Computed values

* monoclinic AlCuPt4 (P2_1/m, no. 11), (001) surface: r2SCAN meta-GGA surface energy 1.23 J/m2